Calculated properties

Formula, Space group, Case, Functional, Surface energy per unit area [J/m2]
Rb2GeSe3 (110), "C2/m, #12", -, r2SCAN+rVV10, 0.2
BaCaGe (201), "Pnma, #62", -, r2SCAN, 0.6
corundum-type V2O3 (01-12), -, -, r2SCAN, 1.4
LaIn3, Pm-3m, (211) surface, r2SCAN, 0.7